With DFT (PBE), we obtain for zinc-blende AgI a magnetic moment of 0.00 μB/atom.
Calculations on ThU2Sb2As3 (P4/nmm) with DFT (r2SCAN) (remark: the magnetic order is undecided) yield a magnetic moment of 0.09 μB/atom.
Calculations on Mg2Cs3F7 (I4/mmm) with DFT (r2SCAN) yield a magnetic moment of 0.00 μB/atom.
Calculations on CoNaCs2F6 (R-3m) with r2SCAN+U (remark: the magnetic order is undecided) yield a magnetic moment of 0.00 μB/atom.
Calculations on AlB4O6N (P6_3mc) with DFT (r2SCAN) yield a magnetic moment of 0.00 μB/atom.
Calculations on TaTcO4Cl4 (Amm2) with vdW-DF3-opt2 yield a magnetic moment of 0.00 μB/atom.
Calculations on Gd4Ag9In3 (I4/mmm) with DFT (r2SCAN) yield a magnetic moment of 0.00 μB/atom.
With r2SCAN+rVV10, we obtain for Au3BiI6 (C2/m) a magnetic moment of 0.00 μB/atom.
Calculations on AuAgCs2F8 (Fmmm) with DFT (r2SCAN) yield a magnetic moment of 0.00 μB/atom.
Calculations on MnPa2O6 (Cmcm) with r2SCAN+U yield a magnetic moment of 0.00 μB/atom.
With r2SCAN+U, we obtain for Ti2Tl2O5 (C2/c) a magnetic moment of 0.00 μB/atom.
With HSEsol, we obtain for AgKS (P6_3/mmc) a magnetic moment of 0.00 μB/atom.
Calculations on Fe2Tl7O2Cl8 (I4/mmm) with DFT (r2SCAN) yield a magnetic moment of 0.00 μB/atom.
With r2SCAN+U, we obtain for VCa2O4 (Pnma) (remark: the magnetic order is undecided) a magnetic moment of 0.00 μB/atom.
Calculations on Sr2AsF (I-42d) with DFT (r2SCAN) yield a magnetic moment of 0.00 μB/atom.
With DFT (r2SCAN), we obtain for CoICl (Cc) a magnetic moment of 0.00 μB/atom.
With DFT (r2SCAN), we obtain for SnPdZr (P6_3mc) a magnetic moment of 0.00 μB/atom.
Calculations on LiEuSb (P63/mmc) with DFT (r2SCAN) yield a magnetic moment of 2.33 μB/atom.
Calculations on Be2NF (Pmmn) with r2SCAN+rVV10 yield a magnetic moment of 0.00 μB/atom.
Calculations on D03 Mg3Tb with DFT (PBE) (remark: 4f moments left out) yield a magnetic moment of 0.00 μB/atom.
Calculations on Ba2CoO4 (P-3m1) with r2SCAN+U yield a magnetic moment of 0.00 μB/atom.
With r2SCAN+U, we obtain for Al4MnKCsO9 (Cmcm) a magnetic moment of 0.00 μB/atom.
With DFT (r2SCAN), we obtain for ZnAgF3 (Pm-3m) a magnetic moment of 0.00 μB/atom.
Calculations on Y2Fe (I4/mcm) with DFT (PBE) yield a magnetic moment of 0.00 μB/atom.
Calculations on AgTmTe2 (Pmc2_1) with r2SCAN+rVV10 (remark: 4f moments left out) yield a magnetic moment of 0.00 μB/atom.
Calculations on RhNaGe (I-42m) with DFT (r2SCAN) yield a magnetic moment of 0.00 μB/atom.
Calculations on Th7Ru3 (P63mc) with DFT (r2SCAN) yield a magnetic moment of 0.00 μB/atom.
With DFT (r2SCAN), we obtain for LiCaAgC4 (Cm) a magnetic moment of 0.00 μB/atom.
With r2SCAN+rVV10, we obtain for NiNd2BaO5 (Immm) (remark: 4f moments left out) a magnetic moment of 0.00 μB/atom.
With DFT (r2SCAN), we obtain for ThCr2O6 (C2/m) a magnetic moment of 0.00 μB/atom.
With DFT (r2SCAN), we obtain for quadruple perovskite ThMn4Cu3O12 a magnetic moment of 0.55 μB/atom. When it is measured, the saturation moment per atom is 0.47 μB (perovskite-like, powder, neutron diffraction).
Calculations on Bi2Mn2MgSr2O2 (I4/mmm) with DFT (r2SCAN) yield a magnetic moment of 0.00 μB/atom.